With r²SCAN+D3(BJ), we obtain for carbon diselenide (CSe$_{2}$) (space group Pa-3, #205) (P = 3 GPa) an enthalpy relative to the P42/mnm structure of -14.92 meV/atom.
With rVV10, we obtain for carbon ditelluride (CTe$_{2}$) (space group Pbcn, #60) (P = 2 GPa) (remark: doubtful) an enthalpy relative to the P42/mnm structure of -53.89 meV/atom.
Calculations on carbon disulfide (CS$_{2}$) (space group Cmce, #64) (P = 1.5 GPa) with r²SCAN-L (remark: doubtful: it includes the strain energy of another functional's geometry) yield an enthalpy relative to the P42/mnm structure of -19.29 meV/atom.